DFT results

Crystal & Space group & Theory & Remark & Result & expt. \\
\hline
rock-salt ThN & - & PBEsol & - & single-crystal elastic constant C44 71.60 GPa; νH 0.297; isotropic aggregate VP 5.092 km s⁻¹; aggregate shear-wave velocity VS 2.738 km s⁻¹; θD from the mean sound velocity 355.0 K & Debye temperature = 284 K (calorimetric) \\
LaTi2GaC & P4/mmm & PET-OMat-S (machine-learned potential) & - & single-crystal elastic constant C44 25.45 GPa; νH 0.289; isotropic aggregate VP 5.380 km s⁻¹; aggregate shear-wave velocity VS 2.931 km s⁻¹; θD from the mean sound velocity 364.8 K & - \\
ScAgCd2 & No. 225 & PBEsol & - & single-crystal elastic constant C44 72.05 GPa; νH 0.342 & - \\
Y4ZrCu & No. 123 & SevenNet-l3i5 (machine-learned potential) & - & single-crystal elastic constant C44 19.50 GPa; νH 0.360; isotropic aggregate VP 3.900 km s⁻¹; aggregate shear-wave velocity VS 1.823 km s⁻¹; θD from the mean sound velocity 203.3 K & - \\
MgZn7S4Se4 & No. 156 & PET-OMat-S (machine-learned potential) & - & single-crystal elastic constant C44 23.85 GPa; νH 0.296; isotropic aggregate VP 4.751 km s⁻¹; aggregate shear-wave velocity VS 2.556 km s⁻¹; θD from the mean sound velocity 302.0 K & - \\
In2Ga4P3Sb3 & P3m1 & PET-OMat-S (machine-learned potential) & - & single-crystal elastic constant C44 25.94 GPa; νH 0.256; calculated Vickers hardness (empirical relation) 4.540 GPa; isotropic aggregate VP 4.317 km s⁻¹; aggregate shear-wave velocity VS 2.472 km s⁻¹; θD from the mean sound velocity 271.9 K & - \\
La3ZnN & P4/mmm & PET-OMat-S (machine-learned potential) & - & single-crystal elastic constant C44 32.53 GPa; νH 0.262; isotropic aggregate VP 3.731 km s⁻¹; aggregate shear-wave velocity VS 2.120 km s⁻¹; θD from the mean sound velocity 241.4 K & - \\
Ti2MoRu & P4/mmm & SevenNet-0 (machine-learned potential) & - & single-crystal elastic constant C44 31.59 GPa; νH 0.414; isotropic aggregate VP 5.740 km s⁻¹; aggregate shear-wave velocity VS 2.199 km s⁻¹; θD from the mean sound velocity 299.4 K & - \\
VTiSi & No. 129 & PET-OMat-S (machine-learned potential) & - & single-crystal elastic constant C44 43.65 GPa; νH 0.343 & - \\
CdMg3S3Se & R3m & SevenNet-0 (machine-learned potential) & - & single-crystal elastic constant C44 15.39 GPa; νH 0.343; isotropic aggregate VP 5.021 km s⁻¹; aggregate shear-wave velocity VS 2.457 km s⁻¹; θD from the mean sound velocity 281.7 K & - \\
FeCo2Pt & No. 123 & EAM (force field) & - & single-crystal elastic constant C44 88.35 GPa; νH 0.378; isotropic aggregate VP 4.375 km s⁻¹; aggregate shear-wave velocity VS 1.936 km s⁻¹; θD from the mean sound velocity 285.2 K & - \\
NiCu2Al & No. 216 & PBEsol & - & single-crystal elastic constant C44 125.2 GPa; νH 0.387 & - \\
Co2AgAl & No. 156 & SevenNet-l3i5 (machine-learned potential) & - & single-crystal elastic constant C44 36.20 GPa; νH 0.400; isotropic aggregate VP 5.516 km s⁻¹; aggregate shear-wave velocity VS 2.254 km s⁻¹; θD from the mean sound velocity 316.5 K & - \\
Sc2SeTe & No. 166 & PET-OMat-S (machine-learned potential) & - & single-crystal elastic constant C44 50.39 GPa; νH 0.296; isotropic aggregate VP 4.622 km s⁻¹; aggregate shear-wave velocity VS 2.489 km s⁻¹; θD from the mean sound velocity 290.6 K & - \\
ZnHfO3 & No. 148 & SevenNet-0 (machine-learned potential) & - & single-crystal elastic constant C44 24.22 GPa; νH 0.402; isotropic aggregate VP 4.936 km s⁻¹; aggregate shear-wave velocity VS 2.003 km s⁻¹; θD from the mean sound velocity 296.0 K & - \\
Zn3Al2O6 & No. 160 & PET-OMat-S (machine-learned potential) & - & single-crystal elastic constant C44 49.62 GPa; νH 0.351; isotropic aggregate VP 6.970 km s⁻¹; aggregate shear-wave velocity VS 3.338 km s⁻¹; θD from the mean sound velocity 504.5 K & - \\
Cd6SSe2Te3 & No. 156 & Stillinger-Weber (force field) & - & single-crystal elastic constant C44 23.27 GPa; νH 0.279; isotropic aggregate VP 3.769 km s⁻¹; aggregate shear-wave velocity VS 2.087 km s⁻¹; θD from the mean sound velocity 222.3 K & - \\
Li3NbTe4 & No. 215 & PBEsol & - & single-crystal elastic constant C44 1.05 GPa; νH 0.329 & - \\
Na2CdTiO4 & No. 82 & SevenNet-l3i5+D3(BJ) (machine-learned potential) & - & single-crystal elastic constant C44 31.67 GPa; νH 0.365; isotropic aggregate VP 5.025 km s⁻¹; aggregate shear-wave velocity VS 2.318 km s⁻¹; θD from the mean sound velocity 314.7 K & - \\
SrPtSi2 & No. 166 & PET-OMat-S (machine-learned potential) & - & single-crystal elastic constant C44 39.97 GPa; νH 0.363; isotropic aggregate VP 4.022 km s⁻¹; aggregate shear-wave velocity VS 1.866 km s⁻¹; θD from the mean sound velocity 227.3 K & - \\
TiAgZnCd & No. 99 & PET-OMAD-S (machine-learned potential) & - & single-crystal elastic constant C44 65.22 GPa; νH 0.328; isotropic aggregate VP 4.313 km s⁻¹; aggregate shear-wave velocity VS 2.183 km s⁻¹; θD from the mean sound velocity 286.5 K & - \\
Rb2TeBr4 & No. 139 & PET-OMat-S (machine-learned potential) & - & single-crystal elastic constant C44 2.88 GPa; νH 0.289; isotropic aggregate VP 1.945 km s⁻¹; aggregate shear-wave velocity VS 1.060 km s⁻¹; θD from the mean sound velocity 100.9 K & - \\
Mg2Zr2Cd & No. 139 & MACE-MPA-0 (machine-learned potential) & - & single-crystal elastic constant C44 60.36 GPa; νH 0.301; isotropic aggregate VP 4.367 km s⁻¹; aggregate shear-wave velocity VS 2.330 km s⁻¹; θD from the mean sound velocity 277.1 K & - \\
K2MgPbTe4 & No. 121 & PET-OMAD-S (machine-learned potential) & - & single-crystal elastic constant C44 6.94 GPa; νH 0.286; isotropic aggregate VP 2.356 km s⁻¹; aggregate shear-wave velocity VS 1.290 km s⁻¹; θD from the mean sound velocity 133.2 K & - \\
Y2AgCu3 & P4mm & PET-OMat-S (machine-learned potential) & - & single-crystal elastic constant C44 21.05 GPa; νH 0.355; isotropic aggregate VP 4.038 km s⁻¹; aggregate shear-wave velocity VS 1.917 km s⁻¹; θD from the mean sound velocity 241.9 K & - \\
TiPtAuCu & No. 119 & PET-MAD-S 1.6 (machine-learned potential) & - & single-crystal elastic constant C44 83.15 GPa; νH 0.358; isotropic aggregate VP 4.152 km s⁻¹; aggregate shear-wave velocity VS 1.954 km s⁻¹; θD from the mean sound velocity 266.3 K & - \\
Ca3Ag2Al & No. 123 & MACE-MPA-0 (machine-learned potential) & - & single-crystal elastic constant C44 25.70 GPa; νH 0.248; isotropic aggregate VP 3.968 km s⁻¹; aggregate shear-wave velocity VS 2.295 km s⁻¹; θD from the mean sound velocity 256.9 K & - \\
Cs2AgI & No. 123 & SevenNet-l3i5 (machine-learned potential) & - & single-crystal elastic constant C44 3.87 GPa; νH 0.316; isotropic aggregate VP 2.015 km s⁻¹; aggregate shear-wave velocity VS 1.045 km s⁻¹; θD from the mean sound velocity 95.85 K & - \\
Hg7SeTe6 & R3m & Stillinger-Weber (force field) & - & single-crystal elastic constant C44 13.40 GPa; νH 0.346; isotropic aggregate VP 2.792 km s⁻¹; aggregate shear-wave velocity VS 1.353 km s⁻¹; θD from the mean sound velocity 141.4 K & - \\
Cu2InO4 & I41/a & PBEsol & doubtful & single-crystal elastic constant C44 45.35 GPa; νH 0.352; isotropic aggregate VP 5.892 km s⁻¹; aggregate shear-wave velocity VS 2.819 km s⁻¹; θD from the mean sound velocity 434.3 K & - \\
SnPbSi6 & P-42m & PET-OMAD-S (machine-learned potential) & - & single-crystal elastic constant C44 39.78 GPa; νH 0.301; isotropic aggregate VP 5.061 km s⁻¹; aggregate shear-wave velocity VS 2.701 km s⁻¹; θD from the mean sound velocity 312.9 K & - \\
La2CoGaSb & No. 123 & MACE-MPA-0 (machine-learned potential) & - & single-crystal elastic constant C44 27.22 GPa; νH 0.305; isotropic aggregate VP 3.600 km s⁻¹; aggregate shear-wave velocity VS 1.908 km s⁻¹; θD from the mean sound velocity 213.3 K & - \\